Computed values

We ran r²SCAN on rhombohedral Be2Zn5S7 (R3m) (+3% biaxial strain in the (0001) plane, other dimensions held) and found that its hole mass (harmonic mean over directions) is 0.598 m_e, its energy relative to the unstrained cell is 18.44 meV/atom and its mean in-plane stress, positive in tension is 5.095 GPa.
We ran optB88-vdW on tetragonal double perovskite Cs2AgAuCl6 and found that its hole mass (harmonic mean over directions) is 0.360 m_e.
When high-temperature barium metasilicate is calculated with GGA-PBEsol, the hole mass (harmonic mean over directions) is 4.424 m_e.
When tetragonal MgSn3O4 (P4mm) is calculated with revTPSS, the hole mass (harmonic mean over directions) is 0.843 m_e.